DFT results

According to DFT-r2SCAN, Zr2NiSi3 (Fmmm) has a reflectance (450 nm) of 50 %, a reflectance (550 nm) of 50 %, a reflectance (633 nm) of 51 % and a reflectance (650 nm) of 51 %. At the DFT-r2SCAN level, ZrAu6Al (C2/m) shows a plasma frequency of 4.01 eV, a rms Fermi velocity of 6.60 ×10⁵ m/s, a resistivity times mean free path of 21.3 ×10⁻¹⁶ Ω m², a lowest plasma frequency of 3.20 eV, a highest plasma frequency of 4.72 eV and a resistivity times mean free path along best axis of 15.5 ×10⁻¹⁶ Ω m². At the DFT-r2SCAN level, monoclinic CoIr (P2/m) shows a mean Bader charge (Co) of 0.45 e and a mean Bader charge (Ir) of -0.45 e. According to r2SCAN+rVV10, Ca4Te2SeS (P2/m) has an energy of formation of -2.13 eV per atom.